Y2Pt4In3Sn (space group P-4m2, No. 115) was studied in DFT-r2SCAN, where its N_4d(EF) of Y in states/(eV·Y atom) equals 0.56, its N_5d(EF) of Pt in states/(eV·Pt atom) equals 0.16, its N_5s(EF) of In in states/(eV·In atom) equals 0.034, its N_5p(EF) of In in states/(eV·In atom) equals 0.28, its N_5s(EF) of Sn in states/(eV·Sn atom) equals 0.020 and its N_5p(EF) of Sn in states/(eV·Sn atom) equals 0.28.
Within DFT-r2SCAN, Sc4ZrPt5 (space group P4/mmm) is found to have a N_3d(EF) of Sc in states/(eV·Sc atom) of 0.56, a N_4d(EF) of Zr in states/(eV·Zr atom) of 1.48 and a N_5d(EF) of Pt in states/(eV·Pt atom) of 0.29.
Within DFT-r2SCAN, LaAg7Ga5 (space group Imm2, No. 44) is found to have a N_5d(EF) of La in states/(eV·La atom) of 0.86, a N_4f(EF) of La in states/(eV·La atom) of 0.089, a N_4d(EF) of Ag in states/(eV·Ag atom) of 0.047, a N_4s(EF) of Ga in states/(eV·Ga atom) of 0.065 and a N_4p(EF) of Ga in states/(eV·Ga atom) of 0.28.
Within DFT-r2SCAN, UFe8Al4 (space group I4/mmm, No. 139) is found to have a N_6d(EF) of U in states/(eV·U atom) of 0.43, a N_5f(EF) of U in states/(eV·U atom) of 0.88, a N_3d(EF) of Fe in states/(eV·Fe atom) of 0.51 and a N_3p(EF) of Al in states/(eV·Al atom) of 0.33.
La6PdTe2 (space group P-62m, No. 189) was studied in r2SCAN+rVV10, where its N_5d(EF) of La in states/(eV·La atom) equals 0.89, its N_4f(EF) of La in states/(eV·La atom) equals 0.11, its N_4d(EF) of Pd in states/(eV·Pd atom) equals 0.15, its N_5s(EF) of Te in states/(eV·Te atom) equals 0.014 and its N_5p(EF) of Te in states/(eV·Te atom) equals 0.079.
Within DFT-r2SCAN, BaSrAl4 (space group F-43m, No. 216) is found to have a N_5d(EF) of Ba in states/(eV·Ba atom) of 0.51, a N_4d(EF) of Sr in states/(eV·Sr atom) of 0.43 and a N_3p(EF) of Al in states/(eV·Al atom) of 0.38.
Within DFT-r2SCAN, FeCo2Ir (space group P4/mmm, No. 123) is found to have a N_3d(EF) of Fe in states/(eV·Fe atom) of 0.45, a N_3d(EF) of Co in states/(eV·Co atom) of 0.67 and a N_5d(EF) of Ir in states/(eV·Ir atom) of 0.59.
Within DFT-r2SCAN, MoAlSi (space group P3212, No. 153) is found to have a N_4d(EF) of Mo in states/(eV·Mo atom) of 1.27, a N_3p(EF) of Al in states/(eV·Al atom) of 0.15 and a N_3p(EF) of Si in states/(eV·Si atom) of 0.11.
Within r2SCAN+rVV10, Ba2MgZnSb4 (space group I-4m2) is found to have a N_5d(EF) of Ba in states/(eV·Ba atom) of 0.13, a N_3d(EF) of Zn in states/(eV·Zn atom) of 0.00, a N_5s(EF) of Sb in states/(eV·Sb atom) of 0.010 and a N_5p(EF) of Sb in states/(eV·Sb atom) of 0.16.
Nb5Ir4Zn (space group P4/mmm, No. 123) was studied in DFT-r2SCAN, where its N_4d(EF) of Nb in states/(eV·Nb atom) equals 1.00, its N_5d(EF) of Ir in states/(eV·Ir atom) equals 0.43 and its N_3d(EF) of Zn in states/(eV·Zn atom) equals 0.021.
Ta3Fe (space group P4/mmm, No. 123) was studied in DFT-r2SCAN, where its N_5d(EF) of Ta in states/(eV·Ta atom) equals 0.51 and its N_3d(EF) of Fe in states/(eV·Fe atom) equals 0.38.
Ag4Au2Bi3 (space group C2/m) was studied in DFT-r2SCAN, where its N_4d(EF) of Ag in states/(eV·Ag atom) equals 0.055, its N_5d(EF) of Au in states/(eV·Au atom) equals 0.088, its N_6s(EF) of Bi in states/(eV·Bi atom) equals 0.021 and its N_6p(EF) of Bi in states/(eV·Bi atom) equals 0.65.
Ti5C4O (space group C2/m, No. 12) was studied in DFT-r2SCAN, where its N_3d(EF) of Ti in states/(eV·Ti atom) equals 0.48, its N_2p(EF) of C in states/(eV·C atom) equals 0.11 and its N_2p(EF) of O in states/(eV·O atom) equals 0.11.
ZrSi2 (space group Fddd) was studied in DFT-r2SCAN, where its N_4d(EF) of Zr in states/(eV·Zr atom) equals 0.57 and its N_3p(EF) of Si in states/(eV·Si atom) equals 0.15.
Ti3VW (space group P-1, No. 2) was studied in DFT-r2SCAN, where its N_3d(EF) of Ti in states/(eV·Ti atom) equals 0.95, its N_3d(EF) of V in states/(eV·V atom) equals 0.85 and its N_5d(EF) of W in states/(eV·W atom) equals 0.46.
Within DFT-r2SCAN, IrSi64 (space group P-43m) is found to have a N_5d(EF) of Ir in states/(eV·Ir atom) of 2.03 and a N_3p(EF) of Si in states/(eV·Si atom) of 0.077.